Simulation summary

r²SCAN run on CuAu-I ordered In₀.₅Ga₀.₅As (P4̄m2) finished: density = 5.44 g/cm³, energy above competing phases = 24 meV/atom, cohesive energy = 3.14 eV/atom
GGA-PBE run on CsAu (P6₃/mmc) finished: density = 5.17 g/cm³, energy above competing phases = 32 meV/atom, cohesive energy = 2.17 eV/atom, states at Fermi level = 0.28 per eV per atom; vs experimental value: CsAu (CsCl type, Pm-3m): density = 7.065 g/cm³
r²SCAN+U run on MgPtO₃ (Fddd) finished: density = 7.94 g/cm³
r²SCAN run on EuHBr (P4/nmm) finished: density = 6.21 g/cm³, energy above competing phases = -37 meV/atom, cohesive energy = 3.51 eV/atom
r²SCAN+D3 run on C2N4S2 (C2/m) finished: density = 1.90 g/cm³
r²SCAN+U run on NaMnCrO₄ (P4₁22) finished: density = 4.22 g/cm³
GGA-PBE run on LuOBr (P4/nmm) finished: density = 6.62 g/cm³, energy above competing phases = 13 meV/atom, cohesive energy = 5.71 eV/atom
r²SCAN run on TaV₆Ir (Pm3̄) finished: density = 10.01 g/cm³, energy above competing phases = 119 meV/atom, cohesive energy = 5.60 eV/atom, states at Fermi level = 1.07 per eV per atom